Simulation summary

With PBEsol, we obtain for InSc$_3$Sr$_2$O$_8$ (space group Cm, No. 8) ((100) in-plane biaxial strain of +2.25%) a strain energy per atom of 10.07 meV/atom and an average in-plane stress (σ$_{xx}$ + σ$_{yy}$)/2 (tensile > 0) of 5.536 GPa.
With PBEsol, we obtain for BeLiAs (space group P4/nmm, No. 129) ((100) in-plane biaxial strain of +1.5%) a calculated band gap of 0.85 eV.
With r²SCAN, we obtain for NbAu5 (space group Cmmm) (-1.6% uniaxial strain along [001]) (remark: without LO-TO splitting) a highest Γ-point phonon frequency of 166 cm^-1.
Calculations on Hg$_6$ZnTe$_7$ (space group R3m, No. 160) with r²SCAN yield a ρ$_{calc}$ of 7.433 g cm⁻³, an average distance from each atom to its closest neighbor of 2.802 Å, a unit-cell parameter a of 4.603 Å, a length of lattice vector c of 78.98 Å and a mean distance between the zinc site and the 4 closest atoms of 2.730 Å.
Calculations on Pt$_2$Ni$_3$Co (space group P3m1, No. 156) with HSE06 yield a formation energy of -0.14 eV per atom.
With PBEsol, we obtain for RuMoZr (space group I4mm, No. 107) a bulk modulus B$_0$ of 211 GPa.
Calculations on MgHgO2 (space group P63/mmc) with PBEsol (remark: without LO-TO splitting) yield a highest Γ-point phonon frequency of 738 cm^-1.
With r²SCAN+SOC, we obtain for Ga$_3$AuCa$_2$ (space group Cm, No. 8) a mean atomic volume of 21.0 Å³/atom.
With r²SCAN, we obtain for NiO (space group P3m1, No. 156) a ρ$_{calc}$ of 5.624 g cm⁻³, an average distance from each atom to its closest neighbor of 1.917 Å, a unit-cell parameter a of 3.096 Å and a mean distance between the nickel site and the 4 closest atoms of 1.930 Å. In experiments on NiO (bunsenite, Fm-3m), the density is 6.7 g/cm³.
Calculations on Si$_3$Te$_4$ (space group R$\bar{3}$m, No. 166) with rev-vdW-DF2+SOC (remark: doubtful) yield a DOS within ~0.2 eV of E$_F$ of 0.487 states/eV per atom.
With PBEsol+DMFT, we obtain for InPdRuMg (space group F$\bar{4}$3m, No. 216) ((111) in-plane biaxial strain of -2.4%) a largest long-lived d-shell local moment in the paramagnetic state of 0.143 μ_B, a largest instantaneous d-shell magnetic moment of 1.385 μ_B and a mass enhancement factor of 1.237.
Calculations on Al$_2$PSb (space group R3m, No. 160) ((0001) in-plane biaxial strain of +1.2%) with LDA yield a strain energy per atom of 2.924 meV/atom and an average in-plane stress (σ$_{xx}$ + σ$_{yy}$)/2 (tensile > 0) of 1.686 GPa.
Calculations on Cd$_2$K$_2$OSe$_2$ (space group C2/m, No. 12) ((010) in-plane biaxial strain of +3%) with MS-PBEl yield a mean atomic volume of 28.3 Å³/atom.
Calculations on W3Rh2Pt (space group P3m1) with MS2 yield a DOS within ~0.2 eV of E$_F$ of 0.916 states/eV per atom.
Calculations on SrPbS2 (space group R-3m) with PET-OMat-S (machine-learned potential) yield a mean atomic volume of 27.6 Å³/atom.
Calculations on KMgCuS2 (space group P2/c) (at 4.5 GPa) with PET-OMat-S+D3(BJ) (machine-learned potential) yield a lowest optical phonon frequency at Γ (imaginary shown as negative) of 44.72 cm^-1.
With PBEsol, we obtain for NbTaCr (space group Imma) a bulk modulus B$_0$ of 214 GPa.
Calculations on Rh$_3$Ir (space group Cmmm, No. 65) with PBEsol yield a λ$_{ep}$ of 0.393 and a mean free path of electrons at 300 K of 7.374 nm.
With PET-OMat-S (machine-learned potential), we obtain for TiNbSi$_4$ (space group Amm2, No. 38) a bulk modulus B$_0$ of 144 GPa.
Calculations on VNb (space group Cmmm) with HISS yield a DOS within ~0.2 eV of E$_F$ of 0.991 states/eV per atom and an average band velocity magnitude at E$_F$ of 5.240 10⁵ m/s.
With HSE06, we obtain for VSi$_2$ (space group Fddd, No. 70) a lowest optical phonon frequency at Γ (imaginary shown as negative) of 214.1 cm^-1.
With HSE06, we obtain for BiHg$_2$Ba$_4$AsSb$_2$ (space group Pm, No. 6) a calculated band gap of 0.36 eV.
Calculations on VIn2F4 (space group I4/mmm) with r²SCAN (remark: without LO-TO splitting) yield a highest Γ-point phonon frequency of 516 cm^-1.
Calculations on InAuS$_2$ (space group R$\bar{3}$m, No. 166) with HSE06 yield a calculated min. direct gap of 2.079 eV.
With PBEsol, we obtain for Al$_3$In$_2$P$_4$Sb (space group R3m, No. 160) ((11$\bar{2}$0) in-plane biaxial strain of +2%) a lowest optical phonon frequency at Γ (imaginary shown as negative) of 40.54 cm^-1.
With vdW-DF-cx, we obtain for PtSnHf$_2$Se$_8$ (space group P2/m, No. 10) (uniaxial strain ε = +2.4% along [100]) a DOS within ~0.4 eV of E$_F$ of 0.263 states/eV per atom.
With PBEsol, we obtain for Al$_4$NiRhRu$_2$ (space group Pmm2, No. 25) (uniaxial strain ε = -1% along [100]) a DOS within ~0.2 eV of E$_F$ of 0.238 states/eV per atom, a strain energy per atom of 1.107 meV/atom and a longitudinal stress in uniaxial tension (+) or compression (−) of -2.736 GPa.
With PBEsol, we obtain for AlWMo (space group Cmcm, No. 63) a bulk modulus B$_0$ of 221 GPa.
With r²SCAN+D3(BJ)-ATM, we obtain for 3R-GaCuO$_2$ a lowest optical phonon frequency at Γ (imaginary shown as negative) of 132.3 cm^-1, a one-third of the trace of the high-frequency dielectric tensor of 5.487, a n$_∞$ (orientational average) of 2.342 and a signed birefringence (n$_ε$ − n$_ω$) of -0.313.
Calculations on Zr2Nb2CoIrSi4 (space group C222) with BLYP yield a DOS within ~0.2 eV of E$_F$ of 0.918 states/eV per atom, a spin polarization near E$_F$ of -7.83 % and a largest on-site spin moment of 0.888 μ_B.
Calculations on Zn$_3$Cd$_2$SSe$_4$ (space group R3m, No. 160) (-4.5% (11$\bar{2}$0) biaxial strain, out-of-plane dimension fixed) with PET-OMat-S+D3(BJ) (machine-learned potential) yield a lowest optical phonon frequency at Γ (imaginary shown as negative) of 14.07 cm^-1.
Calculations on In$_2$Ni$_3$Se$_2$ shandite with PBEsol yield a lowest optical phonon frequency at Γ (imaginary shown as negative) of 78.63 cm^-1.